First-principles data

ScHfP₂ (P4/mmm) was studied in PET-OMAD-S (machine-learned potential), where its C44 equals 44.32 GPa, its Hill-averaged Poisson ratio equals 0.265, its longitudinal acoustic velocity (polycrystalline average) equals 5.772 km s⁻¹, its isotropic aggregate V_S equals 3.262 km s⁻¹ and its Debye temperature from elastic constants equals 415.2 K.